Simulation summary

When the initial uptake of Hf(NO3)4 after the inhibitor acetylacetone (enol) (100 Pa; a full layer wherever it stays) on pristine Cu(111) compared to a-SiO2 with a surface OH density of 4.1 per nm² (precursor supplied at 10 Pa) is calculated with transition-state theory on r2SCAN+rVV10 (no better than guessing on published processes) (remark: this method missed its lab check on sticking probabilities; first steps on ideal surfaces, not a film's selectivity; one patch of a glass that a learned potential made; the limits are for a further step that takes 1 s or no time; the slab has a lower form; this approach missed its lab check on selectivity; uptake on Cu(111) may be too high), the lower limit of log10 of the uptake rate on Cu(111) over that on SiO2 (150 °C) is 0.0 and the upper limit of log10 of the uptake rate on Cu(111) over that on SiO2 (150 °C) is 1.8.